Calculated properties

We ran r2SCAN+U on a configurationally random alloy of Sr2V0.75Ti0.25O4 (I4/mmm, tetragonal) and found that its mixing energy is -1.3 meV/atom, its interaction parameter is -0.047 eV per shared site, its net spin moment is 0.00 μB/atom, its density is 5.12 g/cm³ and its volume above Vegard's law is 0.0 %.
When a configurationally random alloy of Mo2.25Ta0.75B2 (P4/mbm, tetragonal) is calculated with r2SCAN meta-GGA, the mixing energy is -14.4 meV/atom, the interaction parameter is -0.128 eV per shared site, the density is 10.63 g/cm³ and the volume above Vegard's law is 0.0 %.